According to DFT-PBEsol, a (001) film of BiLaO4 (around 10 Å in thickness, indices relative to the ordered structure's axes) has a calculated E_g^dir of 0.683 eV.